Calculated properties

| Compound | Symmetry | Method | Birefringence Δn at long wavelengths | Birefringence at 589 nm | E_onset (direct absorption, α = 1/μm) [eV] |
|---|---|---|---|---|---|
| BiRb2F6 | P2_1/c | r2SCAN shifted to the HSE06 gap | 0.011 | 0.043 | 1.59 |